1. Σ = 13 (431)[-111] symmetrical tilt grain boundary decorated with hydrogen in face-centred cubic Cu, 1.02 at/nm² of solute: r²SCAN (remark: this method missed its lab check) segregation energy at the most stable site, relative to the most stable site in bulk Cu (negative = bound) -0.20 eV